Task: estimate the DFT (PBEsol) result for Cu self-diffusion along the Σ13 (320)[001] symmetric tilt grain boundary in fcc Cu (remark: the same calculation in r2SCAN missed its lab check).
Answer: vacancy formation energy E_v^f (Cu) 0.23 eV and copper self-interstitial formation energy 0.29 eV